molecular O2 trapped interstitially in an amorphous In/Ga/Zn oxide, In:Ga:Zn = 2:1:3 was studied in DD-PBE0 (remark: a learned potential made the glass; not checked against measurements, and a related check on crystals missed), where its standard deviation over sites beside voids of the effective correlation energy U equals 0.36 eV.
Within HSE06, interstitial molecular O2 in amorphous indium zinc oxide (In:Zn = 1:5) (remark: a learned potential made the glass; not checked against measurements, and a related check on crystals missed) is found to have a standard deviation over sites beside voids of the effective correlation energy U of 0.59 eV.